When Mn_Al (next to 9 Al and 3 Mo) in MoAl5 (C2/c) (1 out of 30) is calculated with DFT-PBEsol, the ΔE_sub is 0.3 eV. We ran DFT-HSE06 on Ta_Nb in Nb2Ru6B (Fm-3m) (1 out of 8) and found that its electronic DOS in a window of about ±0.4 eV centered on the Fermi energy is 0.368 states/eV per atom. We ran rVV10 on AgCrO3F (C2/m) and found that its polycrystalline shear modulus in the Voigt-Reuss-Hill approximation is 5.83 GPa, its Hill Young's modulus EH is 16.14 GPa and its ν_VRH is 0.384. When ZrSe (P4/nmm) is calculated with HSEsol, the calculated energy gap is 0.0 eV.